{"formula": "low kalsilite (AlKO4Si)", "case": "+2% (0001) biaxial strain", "xc": "DFT (PBEsol)", "strain normal to the (0001) plane [%]": -0.572}
{"formula": "hexagonal Ag5Sr2Zn5", "sg": "P6mm", "case": "+0.5% (0001) biaxial strain", "xc": "DFT (PBE)", "strain normal to the (0001) plane [%]": -0.312}
{"formula": "ZrNb3C4", "sg": "R-3m", "case": "-1% biaxial strain in the (0001) plane", "xc": "DFT (PBEsol)", "strain normal to the (0001) plane [%]": 0.700}
{"formula": "rhombohedral C7Ta6Zr", "sg": "R-3m", "case": "+0.75% (0001) biaxial strain", "xc": "DFT (PBEsol)", "strain normal to the (0001) plane [%]": -0.525}
{"formula": "trigonal Ge2Se3Sn", "sg": "P-3m1", "case": "-0.5% (0001) biaxial strain", "xc": "DFT (PBE)", "strain normal to the (0001) plane [%]": 0.424}
{"formula": "hexagonal MoSe4V", "sg": "P-6m2", "case": "-0.75% (0001) biaxial strain", "xc": "rev-vdW-DF2", "strain normal to the (0001) plane [%]": 0.327}
{"formula": "rhombohedral AgAu3Sn4", "sg": "R3", "case": "+0.5% (0001) biaxial strain", "xc": "DFT (PBE)", "strain normal to the (0001) plane [%]": -0.793}
{"formula": "MgAl2SiO6", "sg": "P-3m1", "case": "-1.5% biaxial strain in the (0001) plane", "xc": "PBE+D3(BJ)", "strain normal to the (0001) plane [%]": 1.033}